Simulation summary

triclinic Co$_{6}$PtNi$_{2}$Al$_{3}$ in P-1, no. 2, Fe on the Ni site, 1 out of 4 by r²SCAN → density of states within about 0.4 eV of the Fermi level 0.737 states/eV per atom, spin polarisation near the Fermi level -56.75 %, net spin moment of the cell 24.62 μB, largest spin moment on one atom 2.958 μB
damiaoite (PtIn$_{2}$) by TM → density of states within about 0.4 eV of the Fermi level 0.417 states/eV per atom
Si4GeSn3 in Cmm2, neutral Sn vacancy (next to 2 Si and 2 Sn), 32-atom cell by HSE03 → density of states within about 0.4 eV of the Fermi level 0.184 states/eV per atom
cubic TaMnCo$_{2}$ in Fm-3m, no. 225 by r2SCAN+rVV10 → density of states within about 0.4 eV of the Fermi level 0.427 states/eV per atom, spin polarisation near the Fermi level 73.80 %, largest spin moment on one atom 3.622 μB
triclinic Ag$_{4}$Al$_{7}$ in P1, no. 1, neutral Ag vacancy (site 4 of 4), 33-atom supercell by r2SCAN+rVV10 → density of states within about 0.4 eV of the Fermi level 0.316 states/eV per atom
trigonal Mg$_{7}$In$_{2}$Ga in P3m1, no. 156, neutral Mg vacancy (next to 4 In and 6 Mg), 70-atom supercell by GGA-PBEsol → density of states within about 0.4 eV of the Fermi level 0.375 states/eV per atom
monoclinic La$_{6}$As$_{3}$BiSb$_{2}$ in C2/m, no. 12 by GGA-PBEsol → density of states within about 0.4 eV of the Fermi level 0.195 states/eV per atom, energy of mixing from La2AsBi and La2AsSb in the P4/mmm structure -0.117 meV/atom
L12 Ni$_{3}$Sn in Pm-3m, no. 221, Zn on the Sn site, 1 out of 8 by HSE → density of states within about 0.4 eV of the Fermi level 0.620 states/eV per atom
ScNb2Rh9 in P4/mmm, neutral Nb-on-Sc antisite, 48-atom cell by r²SCAN → density of states within about 0.4 eV of the Fermi level 0.687 states/eV per atom
tetragonal La$_{2}$ScTe$_{2}$S$_{2}$ in I4/mmm, no. 139 by HSE → density of states within about 0.4 eV of the Fermi level 0.462 states/eV per atom
orthorhombic Ta$_{6}$WMo$_{5}$ in Immm, no. 71 by rev-vdW-DF2 → density of states within about 0.4 eV of the Fermi level 0.756 states/eV per atom
triclinic Ti$_{8}$C$_{3}$N$_{5}$ in P-1, no. 2 by r2SCAN+rVV10 → density of states within about 0.4 eV of the Fermi level 0.332 states/eV per atom
Pt7Ag in Fm-3m by TASK → density of states within about 0.4 eV of the Fermi level 1.086 states/eV per atom
tetragonal Fe$_{4}$CoPd$_{2}$Ni in P4/mmm, no. 123 by r²SCAN → density of states within about 0.4 eV of the Fermi level 0.712 states/eV per atom, spin polarisation near the Fermi level -65.15 %, largest spin moment on one atom 3.135 μB
orthorhombic CaIrInGa$_{2}$Al in Pmma, no. 51 by GGA-PBEsol → density of states within about 0.4 eV of the Fermi level 0.274 states/eV per atom, shear modulus (Hill average) 44.24 GPa, Young's modulus (Hill average) 112.4 GPa, Poisson's ratio (Hill average) 0.271, longitudinal speed of sound in a polycrystal 4.342 km/s, transverse speed of sound in a polycrystal 2.434 km/s
tetragonal Y$_{2}$ZnSb$_{4}$ in P-4m2, no. 115, Sn on the Sb site (site 3 of 3), 1 out of 16 by HSE → density of states within about 0.4 eV of the Fermi level 0.281 states/eV per atom
Zr3SnTe8 in P63mc, neutral Te vacancy (site 4 of 4), 24-atom cell by r²SCAN → density of states within about 0.4 eV of the Fermi level 0.318 states/eV per atom
orthorhombic La$_{4}$PdAg$_{3}$ in Pmm2, no. 25 by HSE12 → density of states within about 0.4 eV of the Fermi level 0.706 states/eV per atom
Sc8As3PSe4 in R-3m by HISS → density of states within about 0.4 eV of the Fermi level 0.316 states/eV per atom
cubic ZnSn$_{2}$ in Fm-3m, no. 225, Li on the Zn site, 1 out of 8 by r2SCAN+SOC (remark: doubtful) → density of states within about 0.4 eV of the Fermi level 0.307 states/eV per atom
tetragonal AgInGa$_{2}$ in P4/mmm, no. 123 by vdW-DF3-opt1 → density of states within about 0.4 eV of the Fermi level 0.364 states/eV per atom
La2Ag2Sn3 in P21/m, neutral Sn vacancy (6-fold site), 28-atom cell by LDA → density of states within about 0.4 eV of the Fermi level 0.373 states/eV per atom
VWTa2S8 in No. 25 by r2SCAN+D3(BJ) → density of states within about 0.4 eV of the Fermi level 0.294 states/eV per atom, spin polarisation near the Fermi level -9.90 %, largest spin moment on one atom 1.416 μB
rhombohedral V$_{2}$Mo$_{2}$Al$_{3}$ in R-3m, no. 166 by mBEEF → density of states within about 0.4 eV of the Fermi level 0.604 states/eV per atom